First-principles data

At the DFT-PBEsol level, K3BrI2 [Imm2] shows an electron effective mass of 0.46 m₀.
According to r2SCAN+D3(BJ), ZnO [P3m1] (+3.6% biaxial (0001) strain at constant perpendicular cell length) has an electron effective mass of 0.17 m₀. As measured, unstrained ZnO (phase not stated) has an electron mass of 0.27 m_e (4 K).